cubic Ni1 Ti1 Zn2 (F-43m, No. 216) was studied in r2SCAN, where its bulk modulus equals 148 GPa.